Computed values

Crystal & Space group & Case & Theory & Result \\
\hline
InNiRhLi & F-43m & - & HSE06 hybrid DFT & bulk modulus K 126 GPa \\
Sr3OSe2 & P-3m1 & - & TM & calculated VBM–CBM gap 2.03 eV \\
GaInSTe2 & Cc & ε_biax = -1% in the (001) plane & HSE06 hybrid DFT & calculated direct band gap 2.114 eV \\
NaLaSeTe & R-3m & - & SevenNet-l3i5 (machine-learned potential) & isotropic shear modulus μ (Hill approximation) 10.52 GPa; Hill-averaged Young's modulus 28.72 GPa; C11 50.52 GPa; C12 35.63 GPa; C13 27.52 GPa; C33 41.83 GPa \\
Pb2CdSnTe4 & R3m & +1% uniaxial strain along [0001] & HSE06 hybrid DFT & calculated direct band gap 1.018 eV; E_strained − E_unstrained 0.124 meV per atom; uniaxial stress (tension positive) 0.249 GPa \\
ScYF6 & Fm-3m & - & DFT (PBEsol) & volume per atom 18.2 Å^3/atom \\
Re2NbZr & P4/mmm & - & DFT (PBEsol) & mean density of states in a window of roughly ±0.2 eV centred on EF 0.588 states/eV per atom; avg. Fermi velocity vF 5.524 10⁵ m/s \\
Ti4As4TeSe3 & C2 & - & r2SCAN meta-GGA & mean density of states in a window of roughly ±0.4 eV centred on EF 0.219 states/eV per atom; ω_max(Γ) of the simulation cell 307.3 cm⁻¹; energy of mixing ΔE_mix (reference states: TiAsTe and TiAsSe, both in space group Immm) 14.35 meV per atom \\
Co2RuScC & P4/mmm & ε_biax = +2% in the (001) plane & HSE06 hybrid DFT & mean density of states in a window of roughly ±0.2 eV centred on EF 0.287 states/eV per atom; spin polarization around the Fermi energy 34.54 %; maximum atom-resolved spin moment 1.802 μ_B \\
kesterite-type ZnCu2GeTe4 & - & ε_biax = -1% in the (001) plane & r2SCAN meta-GGA & lowest q = 0 optical phonon frequency ν_opt (minus sign if imaginary) 56.09 cm⁻¹ \\
sanmartinite (zinc tungstate) & - & ε_[010] = +2%, uniaxial & HSE06 hybrid DFT & lowest q = 0 optical phonon frequency ν_opt (minus sign if imaginary) 79.87 cm⁻¹ \\
ScZrSi2Bi2 & P4mm & - & DFT (PBEsol) & volume per atom 21.2 Å^3/atom \\
AuBa2As & Fm-3m & - & HSE06 hybrid DFT & calculated VBM–CBM gap 0.94 eV \\
AlSc2Rb3Sb3H3 & R3 & - & r2SCAN+SOC & volume per atom 29.9 Å^3/atom \\
Hg3SSe2 & P3m1 & at 8 GPa & DFT-LDA & calculated VBM–CBM gap 0.00 eV \\
PtZnScMg & P4mm & - & r2SCAN meta-GGA & volume per atom 17.4 Å^3/atom \\